When Cr4SnGeC2 (P-6m2, No. 187) is calculated with r2SCAN, the field gradient Vzz (C) is 0.16 ×10²¹ V/m² and the field gradient's asymmetry (C) is 0.00.
We ran HSE06 on TiV2O6 (Cm) and found that its theoretical least direct gap is 2.64 eV.